Simulation summary

compound  symmetry  system  method  remark  result
NaBa₂Ta₃O₉  P3̄m1  point defect N_O (4-fold site), substituted fraction x = 1/18  HSE06  -  density of states within about 0.4 eV of the Fermi level 0.158 states/eV per atom
AgCd₂GaSe₄  Cm  (010)-oriented surface, film thickness 6.3 Å  HSE06  -  surface energy 0.2 J/m2
Sr2Zn3InAl4  P-4m2  neutral Al vacancy (site 3 of 3), 30-atom cell  r2SCAN+D3(BJ)  -  density of states within about 0.4 eV of the Fermi level 0.347 states/eV per atom
Ca3Mg2Ag  P4/mmm  -  HSE06  -  calculated band gap 0.0 eV
Ba2Pd6BAs  R-3m  C substituting for B, 1 in 4  r2SCAN  -  substitution energy 1.5 eV
Pd₈AuSn₂  Immm  -  PBEsol  -  bulk modulus 164 GPa
Sr₂AgZn  P4/mmm  (110)-oriented surface, film thickness 5.4 Å  r2SCAN  -  work function 2.6 eV
FePt3  P4/mmm  Co substituting for Pt (site 2 of 2), 1 in 24  PBEsol  doubtful  net spin moment of the cell 2.006 μB